Compound; System; Method; Remark; Bond dissociation energy at 0 K [eV]
CoCl + OH dissociation channel of the isolated CoCl(OH) molecule; -; r2SCAN-D4//ωB97X-D3(BJ); not checked against measurements; 4.17
cleavage of the WF₃–F bond in gas-phase WF₄; -; r2SCAN-D4//ωB97X-D3(BJ); "not checked against measurements; a ground state's spin is unsure"; 5.56
gas-phase dissociation Hf(CH2tBu)Cl3 → HfCl3 + CH2tBu; -; r2SCAN-D4//ωB97X-D3(BJ); not checked against measurements; 3.06
gas-phase dissociation Et2S2 → CH3CH2SS + C2H5; parent molecule: diethyl disulfide; r2SCAN-D4//ωB97X-D3(BJ); not checked against measurements; 2.14
the gas-phase dissociation Ru(NH2)2 → Ru(NH2) + NH2; -; B2GP-PLYP-D3(BJ)//ωB97X-D3(BJ); "not checked against measurements; a ground state's spin is unsure"; 3.17
cleavage of the B(NH₂)₂–F bond in gas-phase BF(NH₂)₂; -; B2GP-PLYP-D3(BJ)//ωB97X-D3(BJ); not checked against measurements; 7.16
gas-phase dissociation GeH(OMe)2 → Ge(OMe)2 + H; -; B2GP-PLYP-D3(BJ)//ωB97X-D3(BJ); not checked against measurements; 1.02
the gas-phase dissociation AsH2(SMe) → AsH(SMe) + H; -; r2SCAN-D4//ωB97X-D3(BJ); not checked against measurements; 2.73
the gas-phase dissociation CoCl(tmeda) → CoCl + tmeda; tmeda: tetramethylethylenediamine; PBE0-D3(BJ)//ωB97X-D3(BJ); "not checked against measurements; the double hybrid and the other functionals disagree"; 2.15
cleavage of the SbCl–O bond in gas-phase SbOCl; -; r2SCAN-D4//ωB97X-D3(BJ); not checked against measurements; 4.52
gas-phase dissociation CrMe → Cr + CH3; -; r2SCAN-D4//ωB97X-D3(BJ); not checked against measurements; 1.82
ZrCl(OH)₂ + OH dissociation channel of the isolated ZrCl(OH)₃ molecule; -; B2GP-PLYP-D3(BJ)//ωB97X-D3(BJ); not checked against measurements; 5.41
AlH₂ + H₂O dissociation channel of the isolated AlH₂(OH₂) molecule; -; ωB97M-V//ωB97X-D3(BJ); not checked against measurements; 0.59
gas-phase dissociation Al(iPr)Cl → Al(iPr) + Cl; -; CCSD(T)//ωB97X-D3(BJ); not checked against measurements; 3.62
the gas-phase dissociation AlHMeCl → AlHCl + CH3; -; r2SCAN-D4//ωB97X-D3(BJ); not checked against measurements; 3.25
SiCl₂ + CF₃ dissociation channel of the isolated Si(CF₃)Cl₂ molecule; -; CCSD(T)//ωB97X-D3(BJ); not checked against measurements; 1.69
the gas-phase dissociation IrO2H2 → IrO2H + H; -; B2GP-PLYP-D3(BJ)//ωB97X-D3(BJ); not checked against measurements; 1.58
Zn(OAc) + OAc dissociation channel of the isolated Zn(OAc)₂ molecule; -; B2GP-PLYP-D3(BJ)//ωB97X-D3(BJ); not checked against measurements; 4.41
the gas-phase dissociation NiCl(OH) → Ni(OH) + Cl; -; CCSD(T)//ωB97X-D3(BJ); "not checked against measurements; spin-contaminated"; 4.28
gas-phase dissociation 1,4-C6H4(NH2)2 → C6H7N2 (SMILES [NH]c1ccc(N)cc1) + H; parent molecule: 1,4-diaminobenzene; B2GP-PLYP-D3(BJ)//ωB97X-D3(BJ); "not checked against measurements; spin-contaminated"; 3.74
cleavage of the SiF₃SiF₂–F bond in gas-phase Si₂F₆; parent molecule: hexafluorodisilane; PBE0-D3(BJ)//ωB97X-D3(BJ); not checked against measurements; 6.56
gas-phase dissociation SiMe2F2 → SiMeF2 + CH3; -; B2GP-PLYP-D3(BJ)//ωB97X-D3(BJ); not checked against measurements; 4.09
Rh(PF₃)₃ + PF₃ dissociation channel of the isolated Rh(PF₃)₄ molecule; -; B2GP-PLYP-D3(BJ)//ωB97X-D3(BJ); not checked against measurements; 1.48
gas-phase dissociation TiCl3(OSiMe3) → TiCl2(OSiMe3) + Cl; -; ωB97M-V//ωB97X-D3(BJ); not checked against measurements; 3.81